Calculations on BaSrTiRuO6 (F-43m) with DFT (PBEsol) yield a spin polarization around the Fermi energy of -32.61 %, an isotropic shear modulus μ (Hill approximation) of 103.8 GPa, a Hill Young's modulus E_H of 262.9 GPa, a largest normal-mode wavenumber at the simulation cell's Brillouin-zone center of 769.3 cm^-1, a max. atomic spin moment m_s of 1.129 μB and a ν (Hill average) of 0.267.
With r²SCAN+rVV10, we obtain for AsFe₃(111) surface (Pm3̄m) (4.1 Å thick film) (remark: doubtful) a spin polarization around the Fermi energy of -65.51 % and an orbital magnetic moment μ_L of the most magnetic species of 0.057 μB.
With r2SCAN meta-GGA, we obtain for the (110) surface of ScFeAl2 (P4/mmm) (4.1 Å film) (remark: doubtful) a spin polarization around the Fermi energy of -25.29 %.
Calculations on a film with its surfaces parallel to the (0001) planes of Co₂Se₃ (~10 Å thick, outermost Co replaced by Cr) with HSE06 hybrid DFT yield a spin polarization around the Fermi energy of 46.45 %.
With DFT-LDA, we obtain for CrGa₂Sb₂(010) surface (Ibam) (5.8 Å thick film) (remark: doubtful) a spin polarization around the Fermi energy of 54.64 %.
With HSE06 hybrid DFT, we obtain for a film with its surfaces parallel to the (100) planes of Rh₅Ta₄ (film thickness ~8 Å, {110}-oriented with respect to the parent cubic axes, Co in place of the outermost Rh) a spin polarization around the Fermi energy of 8.64 %.
Calculations on a neutral U vacancy in UCo2Si2 (Fmmm) (30-atom cell) with DFT (PBEsol) yield a spin polarization around the Fermi energy of 5.96 %.
Calculations on zirconium at the vanadium position in paramontroseite O₂V (on 1 of 8 sublattice sites) with optPBE-vdW yield a spin polarization around the Fermi energy of 91.91 % and a net spin magnetic moment per cell of 7.001 μB.